compound; system; functional; remark; C_Q (e²qQ/h) of ⁷¹Ga [MHz]
amorphous In-Ga-O with In:Ga = 1:5; "Ga atom (bonded to 4 O; 3.14 Å from the defect) at an O vacancy (charge +2; the missing O was bonded to 3 Ga; nearest metals Ga at 2.1 Å, Ga at 2.5 Å, Ga at 2.8 Å, Ga at 3.1 Å and Ga at 3.2 Å)"; LAK on r²SCAN geometries; "such values missed their lab check; a learned potential made the glass"; -24.9